tetragonal Hf₄Ru₃Rh in I4/mmm, no. 139 by DFT-r2SCAN → average Bader charge of Hf 1.58 e, average Bader charge of Ru -1.58 e, average Bader charge of Rh -1.57 e
orthorhombic NiIr₂Zn₈ in Immm, no. 71 by DFT-r2SCAN → average Bader charge of Ni -0.27 e, average Bader charge of Ir -1.12 e, average Bader charge of Zn 0.31 e
monoclinic La₄Bi₂N in P2₁/m, no. 11 by r2SCAN+rVV10 → average Bader charge of La 1.29 e, average Bader charge of Bi -1.72 e, average Bader charge of N -1.71 e
rhombohedral Ba₂Zr₇O₁₆ in R3̄, no. 148 by DFT-r2SCAN → average Bader charge of Ba 1.57 e, average Bader charge of Zr 2.68 e, average Bader charge of O -1.37 e
rhombohedral Y₄Ti₃GeO₁₄ in R3̄m, no. 166 by DFT-r2SCAN → average Bader charge of Y 2.26 e, average Bader charge of Ti 2.39 e, average Bader charge of Ge 2.55 e, average Bader charge of O -1.34 e
Cs2IrCl2F4 in I4/mmm by r2SCAN+rVV10 → average Bader charge of Cs 0.91 e, average Bader charge of Ir 1.86 e, average Bader charge of Cl -0.53 e, average Bader charge of F -0.66 e
tetragonal CaScAl₂ in P4/mmm, no. 123 by DFT-r2SCAN → average Bader charge of Ca 1.24 e, average Bader charge of Sc 1.32 e, average Bader charge of Al -1.28 e
Rb2ZrAs2 in Ibam by r2SCAN+rVV10 → average Bader charge of Rb 0.77 e, average Bader charge of Zr 1.69 e, average Bader charge of As -1.61 e
orthorhombic YPdSi in Imm2, no. 44 by DFT-r2SCAN → average Bader charge of Y 1.73 e, average Bader charge of Pd -1.17 e, average Bader charge of Si -0.56 e
Li2CdZnP2 in R3m by DFT-r2SCAN → average Bader charge of Li 0.87 e, average Bader charge of Cd 0.48 e, average Bader charge of Zn 0.59 e, average Bader charge of P -1.41 e
MgNi2O4 in Pmmn by r2SCAN+U → average Bader charge of Mg 1.77 e, average Bader charge of Ni 1.43 e, average Bader charge of O -1.16 e
orthorhombic Y₂Ag₃Al₅ in Ibam, no. 72 by DFT-r2SCAN → average Bader charge of Y 1.67 e, average Bader charge of Ag -2.16 e, average Bader charge of Al 0.63 e
Y8As4PSe3 in R-3m by DFT-r2SCAN → average Bader charge of Y 1.79 e, average Bader charge of As -1.94 e, average Bader charge of P -2.00 e, average Bader charge of Se -1.53 e
orthorhombic Co₂Cr₃O₁₂ in Pbcn, no. 60 by r2SCAN+U → average Bader charge of Co 1.87 e, average Bader charge of Cr 2.24 e, average Bader charge of O -0.87 e
tetragonal Sr₂Zn₃InGe₄ in P4̄m2, no. 115 by DFT-r2SCAN → average Bader charge of Sr 1.41 e, average Bader charge of Zn 0.06 e, average Bader charge of In 0.25 e, average Bader charge of Ge -0.81 e
Sc2CBr2 in R-3m by r2SCAN+rVV10 → average Bader charge of Sc 1.79 e, average Bader charge of C -2.19 e, average Bader charge of Br -0.69 e